Computed values

With TASK, we obtain for BiO₃Sb in Pna2₁, no. 33 an electron band mass of 0.55 m_e.